First-principles data

[PET-OMAD-S (machine-learned potential)] trigonal SnP (tin monophosphide) [#164]: heat of formation = -0.02 eV per atom
[PBE+D3(BJ)] α-titanium nitride bromide, -4.5% uniaxial strain along [001], other dimensions held (remark: without LO-TO splitting): highest optical phonon frequency at Γ = 645 cm^-1
[rev-vdW-DF2] trigonal Ge1 S1 Se1 [#156]: Hill shear modulus = 13.64 GPa, E_VRH = 36.32 GPa, c11 = 84.94 GPa, c12 = 50.19 GPa, c13 = 20.61 GPa, c33 = 31.19 GPa
[PBEsol] rhombohedral AlSb (aluminium antimonide) [#166]: electronic density of states near the Fermi level (within about 0.2 eV) = 0.525 states/eV per atom, mean carrier speed at the Fermi energy = 13.45 10⁵ m/s
[PBEsol] cubic rubidium trifluorozincate, +2.25% shear strain between [110] and [001]: static dielectric constant κ = 8.1
[PBE] rhombohedral ordered Al0.5Ga0.5P [#160]: c33 = 162.9 GPa, c44 = 43.34 GPa
[r2SCAN] Ni7Si4 [P-6m2]: computed band gap = 0.00 eV
[HSE06@PBE] tetragonal Ag1 Br1 Cl3 Li3 [#107], +1% uniaxial strain along [110]: computed minimum direct band gap = 4.788 eV
[BLYP] trigonal Al2 Ga3 In1 N6 [#156]: computed band gap = 1.15 eV
[PBEsol] hexagonal Li1 N1 Ru1 [#186] (remark: doubtful): CBM effective mass = 1.54 m0
[PBEsol] stannite CZGS [#121]: incompressibility = 86 GPa
[SevenNet-0 (machine-learned potential)] hexagonal Al1 Be3 Bi2 P1 [#187], at 2 GPa: V/N = 19.4 Å^3/atom
[Stillinger-Weber (force field)] Mo1 S2 Te2 W1, free-standing 2D crystal, +2.4% biaxial strain in its plane: E_strained − E_unstrained = 12.37 meV atom⁻¹, average in-plane stress σ_2D (+ tensile, − compressive) = 2.399 N/m
[PBEsol] tetragonal Ge2 Na1 O6 Y1 [#123], at 16 GPa: computed band gap = 1.89 eV
[PBE+D3(BJ)] trigonal S2 Se2 Ta1 W1 [#156]: heat of formation = -0.85 eV per atom
[rev-vdW-DF2] hexagonal Cl1 Ga2 Sb1 [#187], at 2 GPa: electronic density of states near the Fermi level (within about 0.2 eV) = 0.292 states/eV per atom